Simulation summary

When CO on Mo(110) in the presence of 12.5 nm⁻² of preadsorbed CO (1.12 nm² cell) is calculated with rev-vdW-DF2, the net Bader charge on the adsorbate is -0.44 e, the work function change on adsorption is 0.39 eV and the highest harmonic wavenumber of the adsorbate is 1861 cm-1.
When the BHN(C(CH₃)(NCH₃))(CH₃) adsorbate on the Ru(0001) slab is calculated with rev-vdW-DF2, the net Bader charge on the adsorbate is -0.49 e, the work function change on adsorption (one adsorbate per 1.02 nm²) is -1.21 eV and the highest harmonic wavenumber of the adsorbate is 3031 cm-1.
We ran r²SCAN+rVV10 on benzene adsorbed on Si(100)-(2×1), with one OH and one H on each dimer, and every OH on the same side of the row (coverage 0.85 per nm², intact) and found that its net Bader charge on the adsorbate is 0.02 e and its vacuum level shift on adsorption is -0.14 eV.
We ran r²SCAN+rVV10 on SiMe2(NMe2)2 adsorbed on α-quartz SiO2(0001) with 9.7 geminal silanols per nm² (coverage 0.70 per nm², intact) and found that its net Bader charge on the adsorbate is 0.15 e and its vacuum level shift on adsorption is -0.93 eV.